compound & space group & case & functional & remark & result \\
\hline
Ba5Zn4Cd2 & Amm2 & - & DFT (r2SCAN) & - & mean distance from Cd to its 3 nearest neighbours 3.143 Å \\
Ti3MoPt & Cmcm & - & PET-MAD-S 1.6 (machine-learned potential) & without LO-TO splitting & highest zone-center phonon frequency 300 cm⁻¹ \\
MgPt4Pd4 & I4/mmm & (110) facet, thickness t = 11.8 Å & EAM (force field) & - & surface energy 2.6 J/m² \\
V5Mo7 & C2/m & - & DFT (r2SCAN) & - & volume 15 Å³ per atom \\